DFT results

According to r2SCAN+rVV10, atomic H adsorbed on α-cristobalite SiO2(101) with 4.9 F per nm² (surface coverage 0.61 /nm²) has a Bader charge on the adsorbate (net, positive for electron loss) of 0.01 e, an adsorption-induced vacuum level shift of 0.00 eV and an absolute net spin population of the adsorbate from Hirshfeld analysis of 0.89 μB.
At the rev-vdW-DF2 level, CH3 adsorbed on (110)-oriented Mo precovered with ethylbenzene at 1.7 × 10¹⁴ molecules/cm² (1.75 nm² cell, PhEt: ethylbenzene) (remark: the search may have missed a lower arrangement of the layer) shows a Bader charge on the adsorbate (net) of -0.55 e, a ΔΦ_ads of -0.05 eV and an upper end of the adsorbate's harmonic vibrational spectrum of 2849 cm^-1.
According to r2SCAN+rVV10, tBuOH adsorbed on bare α-Al2O3(0001) (molecular adsorption, coverage 0.73 nm⁻²) has a Bader charge on the adsorbate (net, positive for electron loss) of 0.01 e and an adsorption-induced vacuum level shift of -0.75 eV.
According to r2SCAN+rVV10, Si(OEt)4 adsorbed on hydroxylated monoclinic HfO2(-111), with 2.3 terminal OH, 2.3 bridging OH and 2.3 H2O per nm² (molecular adsorption, coverage 0.76 nm⁻²) has a Bader charge on the adsorbate (net, positive for electron loss) of 0.05 e and an adsorption-induced vacuum level shift of -0.77 eV.
At the r2SCAN+rVV10 level, B2H6 adsorbed on Si(111), with one H on each top Si atom (coverage 0.87 per nm², intact) shows a Bader charge on the adsorbate (net, positive for electron loss) of -0.02 e and an adsorption-induced vacuum level shift of -0.01 eV.
At the rev-vdW-DF2 level, Mo/N-terminated β-Mo2N(001) with adsorbed Mo(NH)(OH)Cl shows a Bader charge on the adsorbate (net) of -1.00 e, a ΔΦ upon adsorption (1 adsorbate per 1.08 nm²) of -0.01 eV and an upper end of the adsorbate's harmonic vibrational spectrum of 3606 cm^-1.
According to rev-vdW-DF2, CH3CH2CHC adsorbed on Al/Rh-terminated RhAl(110) has a Bader charge on the adsorbate (net) of -0.65 e, a ΔΦ upon adsorption (1 adsorbate per 1.01 nm²) of -0.52 eV and an upper end of the adsorbate's harmonic vibrational spectrum of 3012 cm^-1.
According to r2SCAN+rVV10, atomic H adsorbed on bare tetragonal SrTiO3(001), SrO-ended (surface coverage 0.83 /nm²) (remark: a self-trapped state could be lower; the gap nearly closes, so it's sensitive to the cell and method; the real surface's reconstruction is left out; a bond of the surface opens) has a Bader charge on the adsorbate (net, positive for electron loss) of 0.50 e, an adsorption-induced vacuum level shift of -0.12 eV and an absolute net spin population of the adsorbate from Hirshfeld analysis of 0.00 μB.
According to rev-vdW-DF2, BH2 adsorbed on the Ru(0001) surface precovered with 5.9 × 10^14 Cl atoms/cm² (slab cell with a surface area of 1.02 nm²) has a Bader charge on the adsorbate (net) of -0.09 e, a ΔΦ_ads of 0.08 eV and an upper end of the adsorbate's harmonic vibrational spectrum of 2531 cm^-1.
According to rev-vdW-DF2, BC adsorbed on Si-terminated IrSi(011) (axes b < a < c) (remark: the surface itself rearranges) has a Bader charge on the adsorbate (net) of -0.85 e, a ΔΦ upon adsorption (1 adsorbate per 1.57 nm²) of -0.05 eV and an upper end of the adsorbate's harmonic vibrational spectrum of 1275 cm^-1.
At the rev-vdW-DF2 level, Ru(chd) adsorbed on Al-terminated RuAl(100) precovered with 9.3 Al per nm² (1.07 nm² cell, chd: 1,3-cyclohexadiene) shows a Bader charge on the adsorbate (net) of -2.66 e, a ΔΦ_ads of -0.39 eV and an upper end of the adsorbate's harmonic vibrational spectrum of 3090 cm^-1.
At the rev-vdW-DF2 level, NH3 adsorbed on NH-precovered Rh(111) with 7.9 NH per nm² (slab cell with a surface area of 1.01 nm²) shows a Bader charge on the adsorbate (net) of 0.00 e, a ΔΦ_ads of -0.03 eV and an upper end of the adsorbate's harmonic vibrational spectrum of 3480 cm^-1.
According to rev-vdW-DF2, Cp adsorbed on Ir(111) precovered with 5.8 O per nm² (slab cell with a surface area of 1.03 nm²) has a Bader charge on the adsorbate (net) of 0.05 e, a ΔΦ_ads of -1.04 eV and an upper end of the adsorbate's harmonic vibrational spectrum of 3113 cm^-1.
According to r2SCAN+rVV10, Hf(NMe2)4 adsorbed on bare C54-TiSi2(001) (molecular adsorption, coverage 0.64 nm⁻²) (remark: the thin slab distorts; the surface is metastable, as it has a lower form) has a Bader charge on the adsorbate (net, positive for electron loss) of -0.24 e and a change in work function on adsorption (ΔΦ) of -0.62 eV.
According to r2SCAN+rVV10, NH2 adsorbed on bare Ge(100), with buckled dimers (p(2×2)) (coverage 0.78 per nm², intact) has a Bader charge on the adsorbate (net, positive for electron loss) of -0.49 e, an adsorption-induced vacuum level shift of -0.23 eV and an absolute net spin population of the adsorbate from Hirshfeld analysis of 0.01 μB.
At the r2SCAN+rVV10 level, NH2 adsorbate on a fluorinated anatase TiO2(101) slab with 5.2 nm⁻² terminal F and 5.2 nm⁻² bridging F (molecular adsorption, coverage 0.86 nm⁻²) shows a Bader charge on the adsorbate (net, positive for electron loss) of 0.13 e, an adsorption-induced vacuum level shift of -0.72 eV and an absolute net spin population of the adsorbate from Hirshfeld analysis of 0.91 μB.